crystal, symmetry, case, theory, remark, result, measured
tetragonal ordered Hf0.2Zr0.8N, #87, -, DFT (r2SCAN), -, N(E) within ~0.2 eV of EF 0.307 states/eV per atom, -
NbRu, P4/mmm, -, RPBE, -, N(E) within ~0.2 eV of EF 1.236 states/eV per atom; average electron speed at the Fermi level 4.277 10⁵ m/s, -
Si3C2Sn, P3m1, +1.2% biaxial strain in the (0001) plane, DFT (PBE), -, N(E) within ~0.2 eV of EF 0.057 states/eV per atom; E(ε) − E(0) 2.757 meV/atom; avg. in-plane stress (+ = tension) 2.479 GPa, -
monoclinic Fe5Pt2Ni3, #10, at a pressure of 8 GPa, DFT (r2SCAN), -, N(E) within ~0.2 eV of EF 0.557 states/eV per atom; spin polarisation near the Fermi level -49.36 %; largest local spin magnetic moment μ_spin 2.946 μ_B, -
rhombohedral ordered Sn0.375Si0.625, #160, at the lattice parameters of Ge3Si5, DFT (PBEsol), -, N(E) within ~0.2 eV of EF 0.110 states/eV per atom, -
rhombohedral W4Ta, #166, -, DFT (PBE), -, N(E) within ~0.2 eV of EF 0.396 states/eV per atom, -
trigonal NiCuAl, #156, -, DFT (PBEsol), -, N(E) within ~0.2 eV of EF 0.535 states/eV per atom; average electron speed at the Fermi level 4.863 10⁵ m/s, -
trigonal EuCdZnP2, #156, +1.5% equibiaxial strain in (11-20), PW91, doubtful, N(E) within ~0.2 eV of EF 0.266 states/eV per atom; spin polarisation near the Fermi level 87.27 %, -
trigonal Pb2CGe, #156, -, WC, doubtful, N(E) within ~0.2 eV of EF 0.382 states/eV per atom; average electron speed at the Fermi level 4.216 10⁵ m/s, -
tetragonal TiNbO4, #115, at a pressure of 3 GPa, PW91, -, N(E) within ~0.2 eV of EF 0.696 states/eV per atom; spin polarisation near the Fermi level 86.42 %; largest local spin magnetic moment μ_spin 0.463 μ_B, -
monoclinic WZr3Si2Ge2, #6, at the lattice parameters of WTi3Si2Ge2, DFT (r2SCAN), -, N(E) within ~0.2 eV of EF 0.518 states/eV per atom, -
cubic titanium nitride, #225, at the lattice parameters of ScN, DFT (PBE), -, N(E) within ~0.2 eV of EF 0.559 states/eV per atom; average electron speed at the Fermi level 5.642 10⁵ m/s; GH 99.93 GPa; modulus of elasticity (Hill average) 231.7 GPa; elastic stiffness c11 203.8 GPa; elastic stiffness c12 68.14 GPa, "unstrained TiN (NaCl type, Fm-3m): Young's modulus 390 GPa; unstrained TiN (cubic, Fm-3m): shear modulus 192 GPa"
tetragonal ScTiCu2, #123, -1.2% equibiaxial strain in (001), DFT (LDA), -, N(E) within ~0.2 eV of EF 1.202 states/eV per atom; average electron speed at the Fermi level 2.275 10⁵ m/s; spin polarisation near the Fermi level 11.92 %; largest local spin magnetic moment μ_spin 0.346 μ_B, -
trigonal Ta3V3C2N, #143, at the lattice parameters of Ta3Nb3C2N, DFT (LDA), -, N(E) within ~0.2 eV of EF 0.524 states/eV per atom, -
MnP-type nickel monosilicide, #62, -, DFT (LDA), -, N(E) within ~0.2 eV of EF 0.286 states/eV per atom, -
TiNb2N3, P-3m1, on the lattice of HfNb2N3, DFT (PBE), -, N(E) within ~0.2 eV of EF 0.504 states/eV per atom, -
Pd3Ag3Sn2, Pmm2, +2.25% shear strain between [010] and [100], DFT (PBE), -, N(E) within ~0.2 eV of EF 0.404 states/eV per atom; E(ε) − E(0) 0.657 meV/atom; shearing stress (τ) 0.555 GPa, -
orthorhombic ordered W0.5Mo0.5Ni, #25, "biaxially strained by +1.6% in the (100) plane, cell otherwise fixed", DFT (PBEsol), -, N(E) within ~0.2 eV of EF 0.870 states/eV per atom; E(ε) − E(0) 11.92 meV/atom; avg. in-plane stress (+ = tension) 9.303 GPa, -
monoclinic Au4N3Br2Cl, #5, uniaxial [100] strain of +3%, rev-vdW-DF2, doubtful, N(E) within ~0.2 eV of EF 0.274 states/eV per atom, -
cubic nickel diarsenide, #225, -, DFT (PBE), -, N(E) within ~0.2 eV of EF 0.322 states/eV per atom; average electron speed at the Fermi level 5.441 10⁵ m/s, -
hexagonal Nb2CO, #187, at a pressure of 15 GPa, DFT (PBE), -, N(E) within ~0.2 eV of EF 0.124 states/eV per atom, -
trigonal zirconium ditelluride, #164, -2% equibiaxial strain in (0001), r2SCAN+rVV10, -, N(E) within ~0.2 eV of EF 0.315 states/eV per atom; average electron speed at the Fermi level 5.888 10⁵ m/s, -
monoclinic Ag2Cu3NiSn2, #6, uniaxial [001] strain of +1%, DFT (PBEsol), -, N(E) within ~0.2 eV of EF 0.353 states/eV per atom; E(ε) − E(0) 0.509 meV/atom; uniaxial stress (tension positive) 1.064 GPa, -
cubic LiAg2, #227, -2% equibiaxial strain in (001), AM05, -, N(E) within ~0.2 eV of EF 0.311 states/eV per atom, -
trigonal NbWSe3Te, #156, +1.5% equibiaxial strain in (0001), optB88-vdW, -, N(E) within ~0.2 eV of EF 0.596 states/eV per atom, -
rock-salt vanadium carbide, #225, -, DFT (LDA), -, N(E) within ~0.2 eV of EF 0.547 states/eV per atom; average electron speed at the Fermi level 4.773 10⁵ m/s, -
monoclinic CoNi3Si4, #6, at a pressure of 12 GPa, TPSS, -, N(E) within ~0.2 eV of EF 0.279 states/eV per atom, -
cubic HfOs, #221, -, DFT (r2SCAN), -, N(E) within ~0.2 eV of EF 0.130 states/eV per atom, -
orthorhombic Ag4In, #68, -, TPSS, -, N(E) within ~0.2 eV of EF 0.277 states/eV per atom, -
cubic ordered In0.75Ga0.25Bi, #215, -, DFT (PBE), -, N(E) within ~0.2 eV of EF 0.086 states/eV per atom, -
tetragonal Zr2Fe, #140, -, LAK, -, N(E) within ~0.2 eV of EF 0.773 states/eV per atom, -
orthorhombic ThAu, #63, -, AM05, -, N(E) within ~0.2 eV of EF 1.033 states/eV per atom; average electron speed at the Fermi level 3.324 10⁵ m/s, -